{"compound": "PdCuBr6", "space_group": "C2/m", "system": "sheet, 2 layers", "method": "HSE12", "net magnetization [μB/atom]": 0.12}
{"compound": "intermetallic Pt₂NiAg(112̄0)", "space_group": "R3̄m, No. 166", "system": "8.2 Å film", "method": "HISS", "net magnetization [μB/atom]": 0.52}
{"compound": "rubidium potassium manganese fluoride RbKMnF₆", "space_group": "F4̄3m, No. 216", "system": "(110) slab, 8.8 Å film", "method": "DFT (PBEsol)", "net magnetization [μB/atom]": 0.33}
{"compound": "intermetallic Mg₃Sc₄Rh(110)", "space_group": "P4/mmm, No. 123", "system": "9.2 Å film", "method": "DFT (PBEsol)", "remark": "doubtful", "net magnetization [μB/atom]": 0.00}
{"compound": "titanium zirconium cobalt silicide TiZrCoSi₂", "space_group": "F222, No. 22", "method": "r2SCAN meta-GGA", "net magnetization [μB/atom]": 0.33}
{"compound": "europium ruthenium hydride Eu₂RuH₆", "space_group": "Fm3̄m, No. 225", "method": "DFT (PBEsol)", "net magnetization [μB/atom]": 1.55}
{"compound": "VSn₂PtS₇Te", "space_group": "Cm, No. 8", "method": "LAK", "net magnetization [μB/atom]": 0.13}
{"compound": "intermetallic MnIrCoAl(110)", "space_group": "F4̄3m, No. 216", "system": "4.1 Å film", "method": "DFT (PBEsol)", "remark": "doubtful", "net magnetization [μB/atom]": 0.94}